Simulation summary

* SiCl adsorbed on Si-terminated Mo3Si(110) precovered with 11.8 O per nm², 1.35 nm² cell: rev-vdW-DF2 (remark: the surface itself rearranges; the layer rearranges into a higher form than its reference, and a lower one may exist; an adsorbed state may be short-lived; the layer has a lower arrangement that the search missed) shortest bond from adsorbate Si to surface Si 2.48 Å, shortest bond from adsorbate Si to surface Mo 2.49 Å, Si-Cl bond length within the adsorbate 2.06 Å
* SiH₃SiHSiH₃ adsorbate on the Si termination of TaSi₂(101̄2) with an existing CH₃O adlayer (7.9 CH₃O nm⁻²), 1.53 nm² of surface per periodic cell: rev-vdW-DF2 (remark: the surface itself rearranges; the layer rearranges into a lower form than its reference; the layer has a lower arrangement that the search missed; the search may have missed a lower arrangement of the layer; may include a further rebuilding of the surface) shortest bond from adsorbate Si to surface Si 2.33 Å, shortest bond from adsorbate Si to surface Ta 2.54 Å, shortest bond from adsorbate H to surface Ta 1.91 Å, longest Si-H bond length within the adsorbate 1.71 Å, longest Si-Si bond length within the adsorbate 2.62 Å